DFT results

Sr2Sb (I4/mmm)
functional: derived from the RPA on formation and cohesion (on PBEsol's orbitals)
compound formation energy per strontium atom in the random phase approximation: -1.47 eV

SrSi2 (P4_332)
functional: derived from the RPA on formation and cohesion (on PBEsol's orbitals)
compound formation energy per strontium atom in the random phase approximation: -1.11 eV

orthorhombic Sr2Si
functional: derived from the RPA on formation and cohesion (on PBEsol's orbitals)
compound formation energy per strontium atom in the random phase approximation: -0.63 eV